First-principles data

one Rh atom adsorbed on two epitaxial Rh monolayers constrained to the in-plane lattice of their Cu(111) substrate by transition-state theory on PBEsol (remark: not checked against measurements; a lower route may have been missed; the adatom is partly embedded, or the surface buckles under it; probably depends on the cell's size; the added element's arrangement is assumed; the prefactor is assumed, and may be tenfold off) => rate per path of hopping in the second easiest direction (25 °C) 48000 s⁻¹, rate per path of hopping in the second easiest direction (100 °C) 2.6e+06 s⁻¹, rate per path of hopping in the second easiest direction (250 °C) 2.6e+08 s⁻¹, rate per path of hopping in the second easiest direction (400 °C) 3.6e+09 s⁻¹
single silicon adatom on a bare GaAs(110) surface by transition-state theory on r2SCAN+rVV10 (remark: this method missed its lab check on barriers; the adatom is metastable, as it's lower once it enters or rearranges the surface) => rate per path of hopping in the second easiest direction (25 °C) 1.1e-05 s⁻¹, rate per path of hopping in the second easiest direction (100 °C) 0.038 s⁻¹, rate per path of hopping in the second easiest direction (250 °C) 420 s⁻¹, rate per path of hopping in the second easiest direction (400 °C) 74000 s⁻¹
single lead adatom on a bare AlN(10-10) surface by transition-state theory on PBEsol with r2SCAN+rVV10's prefactor (remark: the same calculation in r2SCAN+rVV10 missed its lab check on barriers; a lower route may have been missed; assumes that the spin changes freely along the path) => rate per path of hopping in the second easiest direction (25 °C) 1e-10 s⁻¹, rate per path of hopping in the second easiest direction (100 °C) 3.7e-06 s⁻¹, rate per path of hopping in the second easiest direction (250 °C) 0.58 s⁻¹, rate per path of hopping in the second easiest direction (400 °C) 440 s⁻¹
single Zn atom adsorbed on W(211) by transition-state theory on r2SCAN+rVV10 with PBEsol's prefactor (remark: this method missed its lab check on barriers; the program warned about an electronic state; the slab's magnetism may be an artefact) => rate per path of hopping in the second easiest direction (25 °C) 5.6e-05 s⁻¹, rate per path of hopping in the second easiest direction (100 °C) 0.14 s⁻¹, rate per path of hopping in the second easiest direction (250 °C) 1000 s⁻¹, rate per path of hopping in the second easiest direction (400 °C) 140000 s⁻¹